Compound	Symmetry	Case	Method	Result
Janus PtSSe	-	two-dimensional structure, thickness 1 layer	PBE+D3(BJ)	formation energy -0.26 eV/atom
ordered Hf0.25Zr0.75O2	Amm2, #38	Sn_Zr (site 1 of 2), 1 out of 6	DFT (PBE)	substitution energy 5.80 eV